Simulation summary

## InCrO4 (No. 65)
r2SCAN+U results
formation energy: -1.68 eV atom⁻¹

## Th2Ga (No. 140)
r2SCAN+rVV10 results
crystal elongation from the Wulff construction: 1
flatness of the equilibrium crystal habit: 1.04
average surface energy of the equilibrium crystal shape: 1.46 J m⁻²
E_form (5 nm NP): -0.100 eV atom⁻¹
sphericity of the equilibrium crystal shape: 0.97
A({001})/A_total from the Wulff construction: 1.3 %

## Y2SeS (No. 160)
DFT (r2SCAN) results
formation energy: -2.15 eV atom⁻¹

## Sc2PdAl8 (No. 123)
DFT (r2SCAN) results
average surface energy of the equilibrium crystal shape: 1.38 J m⁻²
flatness of the equilibrium crystal habit: 1.03
crystal elongation from the Wulff construction: 1
sphericity of the equilibrium crystal shape: 0.94
E_form (5 nm NP): -0.338 eV atom⁻¹

## Ag8Hg3Ge4OsTe8S8 (No. 5)
r2SCAN+rVV10 results
volume per atom: 26.3 Å³ per atom

## PtIn16Nb15O48 (No. 146)
r2SCAN+rVV10 results
formation energy: -2.22 eV atom⁻¹

## Li6Mn9O20 (No. 2), neutral vacancy on the oxygen sublattice
r2SCAN+U results
change in total cell magnetization due to one vacancy: 2 Bohr magnetons

## NbW7 (P4/mmm), (112) surface
DFT (r2SCAN) results
specific surface energy: 3.43 J m⁻²

## CsAgS3 (No. 15)
r2SCAN+rVV10 results
magnetic moment: 0.00 μB/atom

## NiVF6(01-12) slab (No. 148)
band alignment (HSE06, as a correction to r2SCAN+rVV10) results
remark: about 0.6 eV less on a face of like energy
minimum band offset relative to CdTe (HSE06): -1.68 eV
HSE06 conduction band offset relative to CdTe for the most stable surface: -1.68 eV

## Li2CuF4(010) slab (No. 7)
DFT (r2SCAN) results
valence band maximum below the vacuum level: 7.03 eV

## La5Pb3C (No. 193)
DFT (r2SCAN) results
remark: the magnetic order is undecided
magnetic moment: 0.12 μB/atom

## beta-MgPd3(111) slab (No. 221)
RPBE results
RPBE ΔE_ads(*H): -0.41 eV
RPBE ΔE_ads(*O): 1.01 eV
difference in energy of adsorption (H minus O) at the GGA-RPBE level: -1.42 eV

## Sr2MgN2 (No. 139), neutral vacancy on the nitrogen sublattice, N-rich
DFT (r2SCAN) results
energy of formation: 0.90 eV

## AgBiS (Pnma), (101) surface
DFT (r2SCAN) results
valence band maximum below the vacuum level: 4.01 eV

## LaAgBi2 (No. 129)
r2SCAN+rVV10 results
volume per atom: 28.1 Å³ per atom